| formula | symmetry | case | functional | result |
|---|---|---|---|---|
| K2MoOCl5 | I4mm | - | DFT-r2SCAN | unit cell dimension a 7.013 Å; unit-cell parameter c 9.382 Å; mass per unit volume 2.644 g/cm³; mean nearest-neighbour distance 2.478 Å; shortest center-to-vertex distance in the Cl coordination polyhedron 2.404 Å; distance from Cl to its farthest first-shell neighbor 2.517 Å |
| Fr2KAlCl6 | Fm-3m | - | DFT-HSE06 | unit cell dimension a 10.78 Å; mass per unit volume 3.842 g/cm³; mean nearest-neighbour distance 2.707 Å |
| Zn2Ag2Sr3P4 | P-3m1, no. 164 | - | DFT-r2SCAN | unit cell dimension a 4.290 Å; unit-cell parameter c 15.39 Å; mass per unit volume 4.965 g/cm³; mean nearest-neighbour distance 2.656 Å |
| TiRuBr6 | P-31m | +1% biaxial strain in the (0001) plane | r2SCAN+rVV10 | unit cell dimension a 6.537 Å; unit-cell parameter c 5.973 Å; mass per unit volume 4.720 g/cm³; mean nearest-neighbour distance 2.518 Å; shortest center-to-vertex distance in the Ru coordination polyhedron 2.517 Å; distance from Ru to its farthest first-shell neighbor 2.517 Å |
| CdHg2ZnS4 | P3m1 | - | DFT-PBEsol | unit cell dimension a 4.047 Å; unit-cell parameter c 13.37 Å; mass per unit volume 6.190 g/cm³; mean nearest-neighbour distance 2.455 Å |
| Mo3Cr3Si2 | R-3, no. 148 | at 5 GPa | DFT-r2SCAN | unit cell dimension a 6.620 Å; unit-cell parameter c 16.14 Å; mass per unit volume 8.134 g/cm³; mean nearest-neighbour distance 2.349 Å; shortest center-to-vertex distance in the Cr coordination polyhedron 2.208 Å; distance from Cr to its farthest first-shell neighbor 2.356 Å |
| Cd3Mg3Se5Te | P3m1, no. 156 | - | DFT-r2SCAN | unit cell dimension a 4.330 Å; unit-cell parameter c 21.09 Å; mass per unit volume 4.521 g/cm³; mean nearest-neighbour distance 2.617 Å |
| W8Ta2Ti | C2/m, no. 12 | - | DFT-r2SCAN | unit cell dimension a 16.27 Å; b-axis lattice constant 3.175 Å; unit-cell parameter c 7.155 Å; mass per unit volume 17.54 g/cm³; mean nearest-neighbour distance 2.733 Å; β angle of the conventional unit cell 105.5 degrees |